Computed values

- InGaZnO4 (space group P2/m), Mg on Zn's site next to a vacancy of Zn, Ga and Zn ordered in rows, charge -1, spin 1/2, about C1 symmetry, nucleus: In with 6 O at 2.09 to 2.24 Å, 4.73 Å from the atom with the most spin: DD-PBE0 on HSE06 geometries (remark: this charge is never the stable one; the isotropic part lacks core polarization) isotropic part of the ¹¹⁵In hyperfine interaction -14.7 MHz, ¹¹⁵In anisotropic HF coupling A_aniso (A∥ = A_iso + 2A_aniso) 0.60 MHz
- bixbyite In2O3 (space group Ia-3, #206), H_i–O_i center, charge 0, spin 1/2, about C1 symmetry, nucleus: In with 6 O at 2.17 to 2.24 Å, 2.64 Å from the atom with the most spin: DD-PBE0 on HSE06 geometries (remark: this charge is never the stable one; the isotropic part lacks core polarization) isotropic part of the ¹¹⁵In hyperfine interaction -48.6 MHz, ¹¹⁵In anisotropic HF coupling A_aniso (A∥ = A_iso + 2A_aniso) -1.87 MHz